intermetallic Cu<sub>7</sub>Al (space group P-6m2); r²SCAN; mean atomic volume 11.8 Å^3/atom
Sr<sub>2</sub>ZnO<sub>2</sub>I<sub>2</sub> (space group C2/m); r2SCAN+D3(BJ)-ATM; mean atomic volume 24.5 Å^3/atom